Q: What does DFT-r2SCAN give for EuMn2Sb2 [P3m1] (at 6 GPa)?
A: The maximum spin magnetic moment on a single atom is 6.794 μB.